yttrium gold antimonide YAu₄Sb (F4̄3m, No. 216) by r2SCAN meta-GGA => zz component of the Au electric-field-gradient tensor in its principal axis system -24.6 ×10²¹ V/m², EFG asymmetry (Au) 0.00, absolute value of the nuclear quadrupole coupling constant of gold 326 MHz, highest Au NQR frequency 163 MHz
Ba₄MgSbO₈ (Cmmm, No. 65) by r2SCAN meta-GGA => zz component of the Mg electric-field-gradient tensor in its principal axis system -0.46 ×10²¹ V/m², EFG asymmetry (Mg) 0.35, absolute value of the nuclear quadrupole coupling constant of magnesium 2.20 MHz, highest Mg NQR frequency 0.644 MHz, zz component of the Sb electric-field-gradient tensor in its principal axis system 1.28 ×10²¹ V/m², EFG asymmetry (Sb) 0.34
Fe-Rh-Pd-Pt compound Fe₂RhPd₂Pt (Pmc2₁, No. 26) by r2SCAN meta-GGA => zz component of the Pt electric-field-gradient tensor in its principal axis system -3.05 ×10²¹ V/m², EFG asymmetry (Pt) 0.69
Ba8IrAu2Zn (P2/m) by r2SCAN meta-GGA => zz component of the Ir electric-field-gradient tensor in its principal axis system -2.67 ×10²¹ V/m², EFG asymmetry (Ir) 0.78, absolute value of the nuclear quadrupole coupling constant of iridium 52.6 MHz, highest Ir NQR frequency 28.9 MHz, zz component of the Au electric-field-gradient tensor in its principal axis system 3.83 ×10²¹ V/m², EFG asymmetry (Au) 0.22